VPO$_{5}$ (space group C2/c, #15) by LAK -> energy per atom referenced to the P4/nmm structure 40.46 meV atom⁻¹